[r²SCAN] GaAlCuCo2Ti [Pmc2_1, no. 26], (2,2) superlattice: average bond length from Ga to its 14 closest atoms = 2.695 Å